Within HSE06, Gd2B3C2 (010) in Cmmm, orthorhombic (13.6 Å thin film) is found to have a DOS within ~0.2 eV of EF of 0.267 states/eV per atom, a spin polarization ratio near the Fermi energy of -15.62 % and a largest local magnetic moment (spin contribution) of 7.091 μB. MnFe3Co2 in Cmmm, orthorhombic was studied in r²SCAN, where its DOS within ~0.2 eV of EF equals 0.518 states/eV per atom, its spin polarization ratio near the Fermi energy equals -43.75 % and its largest local magnetic moment (spin contribution) equals 3.244 μB. Within HSE06, the (0001) surface of Fe4CoGa2 in R-3m (11.6 Å film) is found to have a DOS within ~0.2 eV of EF of 0.289 states/eV per atom, a spin polarization ratio near the Fermi energy of -27.34 % and a largest local magnetic moment (spin contribution) of 3.237 μB. LaIrZn (010) in Pnma, orthorhombic (8.3 Å thin film) was studied in HSE03, where its DOS within ~0.2 eV of EF equals 0.342 states/eV per atom.